| Formula | Case | Theory | Bond order between copper and fluorine from Wiberg analysis | Wiberg bond index for Cu–O(aqua) |
|---|---|---|---|---|
| [CuF3(H2O)3](aq) | octahedral, triplet | ωB97M-V/SMD//B3LYP-D4 with no outer waters | 0.34 | 0.17 |